DFT results

Within LAK ΔSCF on r2SCAN geometries, a Ga atom (with a share of the trapped electrons; neighbours O at 1.84, 1.97 and 1.98 Å; nearest metal In at 2.93 Å; 1.61 Å from the defect) at an O vacancy (charge 0; the missing O was bonded to 1 In, 1 Ga and 1 Zn; nearest metals Ga at 1.6 Å, In at 2.4 Å, Zn at 2.5 Å, Zn at 2.8 Å and In at 3.0 Å) in amorphous InGaZnO4 cooled from the melt at 270 K/ps (remark: not checked against measurements; a learned potential made the glass; it may ionize in a larger cell) is found to have a Ga 2p BE shift vs. mean Ga BE of the defect-free film of -0.92 eV.